r2SCAN+rVV10 gives hexagonal CdS(101̄0) deposited on Y₂GeO₅(101̄) a W_sep of 0.72 J/m2, a d_min (film–substrate) of 2.20 Å and an interface dipole of 0.23 eV.
r2SCAN+rVV10 gives Ga₂AsP(100) [zincblende (110)] deposited on CaF₂(110) a W_sep of 0.83 J/m2, a d_min (film–substrate) of 2.04 Å and an interface dipole of 2.55 eV.
r2SCAN+rVV10 gives V₃B₂(100) deposited on BaS₃(100) (remark: this method failed a lab check: work of separation) a W_sep of 3.46 J/m2.
r2SCAN+rVV10 predicts that TiAl(101) deposited on CaZnF₄(112) (remark: this method failed a lab check: work of separation) has a W_sep of 1.31 J/m2.
r2SCAN+rVV10 predicts that R-3m PdCoO2(0001) on R-3m AgInO2(01-12) (remark: this method failed a lab check: work of separation) has a W_sep of 2.42 J/m2.
r2SCAN+rVV10 gives TaRu(110) deposited on PdGe(101) a W_sep of 3.87 J/m2, a d_min (film–substrate) of 2.46 Å and a contact potential difference Φ(TaRu) − Φ(PdGe) of -0.18 eV.
r2SCAN+rVV10 gives a two-layer PtSeS slab (remark: this method failed a lab check: work of separation) a work of separation W_sep of 0.34 J/m2.
r2SCAN+rVV10 predicts that MoB₂(101̄4) deposited on Ba₂Bi₂O₅(100) (remark: this method failed a lab check: work of separation) has a W_sep of 1.47 J/m2.
r2SCAN+rVV10 predicts that AlP(110) deposited on BaTe(100) has a W_sep of 0.41 J/m2, a d_min (film–substrate) of 2.76 Å and an interface dipole of 1.23 eV.
r2SCAN+rVV10 gives RuO₂(110) deposited on ZrN(100) a W_sep of 3.91 J/m2, a d_min (film–substrate) of 2.11 Å and a contact potential difference Φ(RuO₂) − Φ(ZrN) of 3.42 eV.
r2SCAN+rVV10 predicts that TaN(101̄0) (P6̄m2) deposited on InN(112̄0) (remark: this method failed a lab check: work of separation) has a W_sep of 1.08 J/m2.
r2SCAN+rVV10 gives HfPdSn(110) deposited on MgF₂(100) a W_sep of 0.61 J/m2, a d_min (film–substrate) of 2.13 Å and an interface dipole of -0.10 eV.